Simulation summary

acetic acid adsorbed on clean Co(0001), coverage 1.19 × 10¹⁴ cm⁻², molecular state | r²SCAN+rVV10 | surface distortion energy 0.10 eV | E_def(adsorbate) 0.17 eV | interaction energy of the deformed adsorbate and surface -1.15 eV | adsorption energy contribution from nonlocal vdW correlation -0.32 eV
SiMe3(NHSiMe3) adsorbed on bare monoclinic ZrO2(-111), coverage 0.75 × 10¹⁴ cm⁻², molecular state | r²SCAN+rVV10 (remark: at best metastable, as a reacted form is lower in r2SCAN+rVV10) | surface distortion energy 0.16 eV | E_def(adsorbate) 0.46 eV | interaction energy of the deformed adsorbate and surface -1.99 eV | adsorption energy contribution from nonlocal vdW correlation -0.72 eV
SiMe3(NMe2) adsorbed on bare Si(100), with buckled dimers (p(2×2)), coverage 0.85 × 10¹⁴ cm⁻², molecular state | r²SCAN+rVV10 | surface distortion energy 0.45 eV | E_def(adsorbate) 0.45 eV | interaction energy of the deformed adsorbate and surface -2.60 eV | adsorption energy contribution from nonlocal vdW correlation -0.51 eV
HNEt2 adsorbed on fluorinated monoclinic HfO2(-111), with 18.3 F per nm², coverage 0.76 × 10¹⁴ cm⁻², molecular state | r²SCAN+rVV10 (remark: the surface is metastable, as it has a lower form; a bond of the surface opens) | surface distortion energy 0.80 eV | E_def(adsorbate) 0.27 eV | interaction energy of the deformed adsorbate and surface -2.45 eV | adsorption energy contribution from nonlocal vdW correlation -0.47 eV
CF2 on (2×1) Si0.5Ge0.5(100) with the dimer dangling bonds saturated by chlorine, one Cl per dimer atom, coverage 0.82 × 10¹⁴ cm⁻², molecular state | r²SCAN+rVV10 (remark: one random arrangement of the alloy; at best metastable, as a reacted form is lower in r2SCAN+rVV10) | surface distortion energy 0.07 eV | E_def(adsorbate) 0.00 eV | interaction energy of the deformed adsorbate and surface -0.23 eV | adsorption energy contribution from nonlocal vdW correlation -0.14 eV | zero-point vibrational energy difference upon adsorption 0.04 eV | highest-frequency harmonic mode of the adsorbate 1207 cm⁻¹
SiMe2(NMe2)2 adsorbed on dried amorphous SiO2, with strained, exposed Si and 1.4 free OH per nm², coverage 0.69 × 10¹⁴ cm⁻², molecular state | r²SCAN+rVV10 (remark: one small patch, and a learned potential made the glass; the surface is metastable, as it has a lower form) | surface distortion energy 1.31 eV | E_def(adsorbate) 0.49 eV | interaction energy of the deformed adsorbate and surface -3.68 eV | adsorption energy contribution from nonlocal vdW correlation -0.56 eV
Hf(NEtMe)4 adsorbed on amorphous Si3N4 with 4.3 NH2 and 4.3 NH per nm², coverage 0.43 × 10¹⁴ cm⁻², molecular state | r²SCAN+rVV10 (remark: partly dissociated, with a bond stretched by over 18%; one small patch, and a learned potential made the glass; the surface is metastable, as it has a lower form; a bond of the surface opens) | surface distortion energy 2.83 eV | E_def(adsorbate) 1.98 eV | interaction energy of the deformed adsorbate and surface -6.21 eV | adsorption energy contribution from nonlocal vdW correlation -0.95 eV
acetylacetone (enol) adsorbed on bare α-Al2O3(0001), coverage 0.73 × 10¹⁴ cm⁻², molecular state | r²SCAN+rVV10 (remark: at best metastable, as a reacted form is lower in r2SCAN+rVV10) | surface distortion energy 0.73 eV | E_def(adsorbate) 0.31 eV | interaction energy of the deformed adsorbate and surface -3.15 eV | adsorption energy contribution from nonlocal vdW correlation -0.47 eV